Formula & System & Theory & Remark & Result \\
\hline
amorphous InGaZnO4 bearing 6.9 OH groups per square nanometer & surface O atom (bonded to H and Ga, and to Ti of the adsorbate; 0.9 Å below the adsorbate-free surface's top heavy atom) beside the adsorbed product of the step O-H* + TiCl4 → O-TiCl3* + HCl, surface concentration Γ = 0.86 nm⁻² & r²SCAN ΔSCF on r²SCAN+rVV10 geometries & its lab check passed, but had no case like this; one small patch, and a learned potential made the glass; the surface is metastable, as it has a lower form; the product may have lower forms & O 1s core-electron binding energy (CEBE) from the adsorbate-free substrate's vacuum level on a scale anchored to one measured line 537.00 eV; O 1s binding energy shift relative to the substrate peak 2.45 eV; initial-state component of the O 1s binding energy shift with respect to the substrate line 1.34 eV; final-state contribution to the O 1s core-level shift relative to the substrate peak 1.11 eV \\
cyclo[C(C(CH2)(CH3))CHCHC(CH3)CHCH]_ad + O_ad → cyclo[C(C(CH2)2)CHCHC(CH3)CHCH]_ad + OH_ad on the (10-15) surface of Ru & - & rev-vdW-DF2 & - & TS C···H distance (bond cleavage) 1.46 Å; H–O distance in the transition state, forming bond 1.21 Å; imaginary frequency of the transition state (magnitude, rigid slab) 1531 cm⁻¹; total net Bader charge of the adsorbed species in the TS geometry -1.18 e; zero-point vibrational energy correction to the forward reaction barrier -0.18 eV \\